Computed values

crystal	space group	system	functional	V/N [A^3/atom]
1H-CaAlSi	P-6m2	+1.5% biaxial strain in the (0001) plane	DFT-PBE	22.8
cubic SnGe	F-43m, no. 216	-	GFN1-xTB (tight binding)	28.3